DFT results

| compound | case | method | remark | result |
|---|---|---|---|---|
| amorphous SiO2 with 4.1 OH per nm² | B2H6 adsorbed, 1.45 nm² cell, gas at 10 Pa | transition-state theory on ωB97M-V//r2SCAN+rVV10 | not checked against measurements; one patch of a glass that a learned potential made; the slab has a lower form | common logarithm of the fraction of sites occupied by the intact molecule at equilibrium at 250 °C, disregarding reactions -7.0 |
| hydroxylated MgO(111), with 13.1 bridging OH per nm² | Mg atom (in C5H5Mg; bonded to 5 C, and to 3 O of the surface) of the adsorbed product of the step O-H* + MgCp2 → O-Mg(C5H5)* + CpH, coverage 1.09 per nm² | r2SCAN+rVV10 | the product may have lower forms | Mg-C bond length (min) 2.39 Å; largest bond length d(Mg–C) 2.47 Å; minimum Mg–O bond distance to the substrate 1.89 Å; d_max(Mg–O) to the surface 2.09 Å; z − z(top heavy atom of the adsorbate-free surface) 1.3 Å |